Formula  System  Functional  Remark  Result
indium gallium oxide (amorphous, 1 In per 2 Ga)  Ga atom (with a share of the trapped electrons; neighbours O at 1.85, 1.90 and 1.96 Å; nearest metal In at 2.70 Å; 1.51 Å from the defect) at an O vacancy (charge 0; the missing O was bonded to 1 In and 2 Ga; nearest metals Ga at 1.5 Å, In at 1.9 Å, Ga at 2.4 Å, In at 3.2 Å and Ga at 3.6 Å)  HSE06 ΔSCF on r²SCAN geometries  not checked against measurements; a learned potential made the glass  E_B(Ga 2p) − ⟨E_B(Ga 2p, defect-free film)⟩ -0.40 eV
Ga2O3 in the amorphous state  Ga atom (with a share of the trapped electrons; neighbours O at 1.88, 1.97, 1.97 and 2.19 Å; nearest metal Ga at 2.41 Å; 3.28 Å from the defect) at interstitial H (charge -1; as a hydroxyl; nearest metals Ga at 2.4 Å, Ga at 2.5 Å, Ga at 2.7 Å, Ga at 3.3 Å and Ga at 3.3 Å)  HSE06 ΔSCF on r²SCAN geometries  not checked against measurements; a learned potential made the glass; metals trap two of the electrons; includes a lasting rearrangement of the glass; without the cell's charged background, about 0.2 eV higher per unit of positive charge  E_B(Ga 2p) − ⟨E_B(Ga 2p, defect-free film)⟩ -0.89 eV
indium gallium oxide (amorphous, 2 In per 1 Ga)  Ga atom (with a share of the trapped electrons; neighbours O at 1.85, 1.88 and 1.90 Å; nearest metal In at 2.62 Å; 2.1 Å from the defect) at an O vacancy holding one H (charge -1; as H on metal; the missing O was bonded to 1 In and 2 Ga; nearest metals In at 1.5 Å, Ga at 2.1 Å, Ga at 2.1 Å, In at 3.2 Å and Ga at 3.4 Å)  LAK ΔSCF on r²SCAN geometries  not checked against measurements; a learned potential made the glass; the structure isn't a minimum in HSE06; it may ionize in a larger cell; metals trap two of the electrons, and in HSE06 such forms are almost never as stable as charge +1; without the cell's charged background, about 0.2 eV higher per unit of positive charge  E_B(Ga 2p) − ⟨E_B(Ga 2p, defect-free film)⟩ -0.72 eV
amorphous InGaZnO4 generated with a cooling rate of 3 K/ps  Ga atom (neighbours O at 1.80, 1.83 and 1.83 Å; H at 1.70 Å; nearest metal Zn at 3.16 Å; 1.7 Å from the defect) at an O vacancy holding one H (charge +1; as H on metal; the missing O was bonded to 1 In, 1 Ga and 1 Zn; nearest metals Ga at 1.9 Å, Zn at 1.9 Å, In at 2.2 Å, Ga at 3.5 Å and Ga at 3.5 Å)  r²SCAN ΔSCF  not checked against measurements; a learned potential made the glass; without the cell's charged background, about 0.2 eV higher per unit of positive charge  E_B(Ga 2p) − ⟨E_B(Ga 2p, defect-free film)⟩ 0.62 eV
gallium zinc oxide (amorphous, 5 Ga per 1 Zn)  Ga atom (with a share of the trapped electrons; neighbours O at 1.91, 1.92, 2.10 and 2.17 Å; nearest metal Ga at 2.40 Å; 4.66 Å from the defect) at interstitial H (charge -1; as a hydroxyl; nearest metals Ga at 2.3 Å, Ga at 2.4 Å, Ga at 2.4 Å, Zn at 2.7 Å and Ga at 3.1 Å)  LAK ΔSCF on r²SCAN geometries  not checked against measurements; a learned potential made the glass; metals trap two of the electrons; includes a lasting rearrangement of the glass; without the cell's charged background, about 0.2 eV higher per unit of positive charge  E_B(Ga 2p) − ⟨E_B(Ga 2p, defect-free film)⟩ -0.46 eV
amorphous Al2O3 on β-Ga2O3(-201)  Ga atom (bonded to 4 O at 1.81 to 2.19 Å; 3.0 Å from the defect's centre; 4.3 Å into the β-Ga2O3 from the interface) at an O vacancy (charge +2; 3.1 Å into the β-Ga2O3 from the interface) in a stack  PBEsol ΔSCF on HSE06 geometries  atoms' shifts narrowly missed their lab check; one small model of the interface; the glass has partly ordered  Ga 2p CLS vs. the same atom with the defect absent 1.00 eV; ΔE_B^initial(Ga 2p) vs. the same atom without the defect 1.06 eV; screening part of the defect-induced Ga 2p core-level shift (same atom, with vs. without the defect) -0.06 eV
SiO2/GaN(1-100)  Ga atom (bonded to 1 H at 1.54 Å and 3 N at 1.97 to 2.01 Å; bonded to the added H; 0.7 Å into the GaN from the interface) at an N vacancy with added 2 H (charge 0; spin moment 1 μB; 0.3 Å into the amorphous SiO2 from the interface) in a stack  r²SCAN ΔSCF on HSE06 geometries  atoms' shifts narrowly missed their lab check; one small model of the interface; the mean of any spin-split line; atoms move off their sites; a lower structure may be missing  Ga 2p CLS vs. the same atom with the defect absent -0.35 eV
Al2O3/GaN(0001)  Ga atom (bonded to 3 N at 1.91 to 1.93 Å and 1 F at 1.91 Å; bonded to the added F; 1.1 Å into the GaN from the interface at the Ga face (0001) of GaN) at an O vacancy with added 2 F (charge 0; 0.7 Å into the amorphous Al2O3 from the interface at the Ga face (0001) of GaN) in a stack  HSE06 ΔSCF  atoms' shifts narrowly missed their lab check; one small model of the interface; the glass has partly ordered  Ga 2p CLS vs. the same atom with the defect absent 0.50 eV
indium gallium oxide (amorphous, 1 In per 5 Ga)  Ga atom (neighbours O at 1.84, 1.87 and 1.87 Å; H at 1.62 Å; nearest metal Ga at 2.78 Å; 1.62 Å from the defect) at an O vacancy holding one H (charge +1; as H on metal; the missing O was bonded to 1 In and 2 Ga; nearest metals Ga at 1.9 Å, Ga at 2.1 Å, In at 2.2 Å, Ga at 3.6 Å and Ga at 3.6 Å)  HSE06 ΔSCF on r²SCAN geometries  not checked against measurements; a learned potential made the glass; without the cell's charged background, about 0.2 eV higher per unit of positive charge  E_B(Ga 2p) − ⟨E_B(Ga 2p, defect-free film)⟩ 0.06 eV
GaP  N(P)-V(P) associate, charge +1, atom: Ga with 1 N at 1.96 Å and 2 P at 2.34 Å, 2.0 Å from the defect  r²SCAN ΔSCF  such values missed their lab check, which had only other elements; one k-point can split like atoms by about 0.3 eV  Ga 2p binding energy shift with respect to the pristine bulk 1.09 eV; Ga 2p initial-state CLS vs. defect-free bulk 1.03 eV; final-state relaxation contribution to the Ga 2p BE shift from the perfect-lattice value 0.06 eV